Calculations on a neutral indium vacancy (VIn) (site 1 of 2) in monoclinic ScInGaN$_{3}$ (space group C2, No. 5) (36-atom supercell, referenced to the pure elements) with OFR2 (remark: doubtful: it includes the strain energy of another functional's geometry) yield a formation energy of 4.56 eV. With DFT (LDA), we obtain for a neutral bismuth vacancy (VBi) in tetragonal MgIn$_{2}$Bi (space group P4/mmm, No. 123) (32-atom supercell, referenced to the pure elements) (remark: doubtful: it includes the strain energy of another functional's geometry) a formation energy of 1.20 eV. Calculations on a neutral tin-on-germanium antisite (SnGe) (site 1 of 2) in orthorhombic ordered Sn$_{0.375}$Ge$_{0.25}$Si$_{0.375}$ (space group Pmm2, No. 25) (32-atom supercell, referenced to the pure elements) with DFT-HSE06 (remark: doubtful: it includes the strain energy of another functional's geometry) yield a formation energy of 0.03 eV. With DFT-r2SCAN, we obtain for a neutral magnesium vacancy (VMg) (next to 1 S and 3 Te) in trigonal Mg$_{2}$Zn$_{2}$S$_{3}$Te (space group P3m1, No. 156) (32-atom supercell, referenced to the pure elements) a formation energy of 2.61 eV.